{"compound": "Sn3PO4F3", "space_group": "R3", "method": "DFT (PBE)", "electron effective mass m* [m₀]": 0.87}
{"compound": "Fe3Co5 intermetallic", "space_group": "Pmm2", "method": "PET-OMat-S (machine-learned potential)", "cell volume per atom [Å³/atom]": 10}
{"compound": "FeCoPtNi intermetallic", "space_group": "Pmmm", "method": "DFT (r2SCAN)", "remark": "doubtful: it includes the strain energy of another functional's geometry", "ΔE_f [eV/atom]": -0.2}
{"compound": "Pb2Mo3C3Sn2", "space_group": "P3m1", "method": "WC", "DOS within ~0.2 eV of E_F [states/eV per atom]": 0.501}
{"compound": "cadmium manganese telluride (CdMnTe2)", "space_group": "R3m", "method": "DFT (r2SCAN)", "remark": "not the ground state; doubtful: it includes the strain energy of another functional's geometry", "ΔE_f [eV/atom]": -0.6}
{"compound": "titanium molybdenum tantalum selenide (TiMo2TaSe8)", "space_group": "Pmm2", "method": "GFN1-xTB (tight binding)", "remark": "doubtful: it relaxed to a cell whose proportions differ from the given one's by over 8%", "cell volume per atom [Å³/atom]": 20}
{"compound": "TiVGe4", "space_group": "F222", "system": "-0.8% biaxial strain in the (001) plane", "method": "PET-OMAD-S (machine-learned potential)", "cell volume per atom [Å³/atom]": 15}
{"compound": "yttrium chromite", "space_group": "R-3c", "system": "-1.5% isotropic strain within the (0001) plane", "method": "DFT (LDA)", "calculated min. direct gap [eV]": 1.256}
{"compound": "lutetium aluminum gallium oxide (LuAl2GaO6)", "space_group": "R3", "method": "B3LYP", "calculated band gap [eV]": 6.2}
{"compound": "tantalum vanadium nitride (Ta2VN3)", "space_group": "P-6", "system": "-1.5% isotropic strain within the (0001) plane", "method": "LAK", "remark": "doubtful", "DOS within ~0.2 eV of E_F [states/eV per atom]": 0.154}
{"compound": "monoclinic tungsten trioxide", "space_group": "P2_1/c", "method": "DFT (PBE)", "remark": "doubtful", "electron effective mass m* [m₀]": 0.35, "expt.": "electron mass 0.9 m_e (298 K, approximate value)"}
{"compound": "yttrium silver oxide (Y2AgO4)", "space_group": "I4/mmm", "method": "DFT (PBEsol)", "lattice parameter a [angstrom]": 3.996, "c lattice constant [angstrom]": 11.42, "volumetric mass density [g/cm^3]": 6.369, "mean nearest-neighbor separation [angstrom]": 2.155, "shortest Y nearest-neighbour distance [angstrom]": 2.273, "longest Y bond length in the first coordination shell [angstrom]": 2.273}
{"compound": "sodium iridate", "space_group": "C2/m", "system": "under uniaxial strain of +2.4% in the [010] direction", "method": "DFT (PBEsol)", "longest Ir bond length in the first coordination shell [angstrom]": 2.048, "average lateral strain [%]": -0.715}
{"compound": "ordered In0.6Al0.4As", "space_group": "R3m", "system": "+1% isotropic strain within the (0001) plane", "method": "DFT (PBEsol)", "cell volume per atom [Å³/atom]": 26}
{"compound": "ordered Hf0.75Ti0.25S2", "space_group": "P-4m2", "method": "DFT (PBE)", "ΔE_f [eV/atom]": -1.2}
{"compound": "matlockite PbFCl", "method": "DFT (LDA)", "lowest zone-center optical phonon frequency (negative if imaginary) [1/cm]": 57.24}
{"compound": "Na2NbAsO6", "space_group": "R32", "method": "revPBE", "ΔE_f [eV/atom]": -1.5}
{"compound": "hafnium tungsten oxide (HfWO5)", "space_group": "C2/m", "system": "Cm configuration, 71% heteroatomic pairs", "method": "DFT (PBE)", "remark": "doubtful: it includes the strain energy of another functional's geometry", "ΔE_f [eV/atom]": -2.6}
{"compound": "B2 MnPd", "space_group": "Pm-3m", "method": "revPBE", "remark": "not the ground state", "magnetic moment per atom [μ_B/atom]": 2.3}
{"compound": "indium aluminum selenide (InAlSe3)", "space_group": "Cm", "method": "optB88-vdW", "electron effective mass m* [m₀]": 0.36}
{"compound": "B2AlN3", "space_group": "P3m1", "method": "DFT (PBE)", "remark": "doubtful: it includes the strain energy of another functional's geometry", "ΔE_f [eV/atom]": -1.1}
{"compound": "CdHgAsCl", "space_group": "P3m1", "method": "r2SCAN+rVV10", "DOS within ~0.2 eV of E_F [states/eV per atom]": 0.144}
{"compound": "MgCdZn2Te4", "space_group": "Cm", "system": "+1.5% biaxial strain in the (001) plane, other dimensions held", "method": "DFT (PBEsol)", "E_strained − E_unstrained [meV/atom]": 3.788, "avg. in-plane stress (+ = tension) [GPa]": 1.392}
{"compound": "PbCdSSe", "space_group": "P3m1", "system": "under uniaxial strain of -1% in the [11-20] direction", "method": "DFT (PBE)", "reciprocal of the direction-averaged inverse hole effective mass [m₀]": 0.504, "E_strained − E_unstrained [meV/atom]": 0.436, "uniaxial stress (+ tensile, − compressive) [GPa]": -0.504}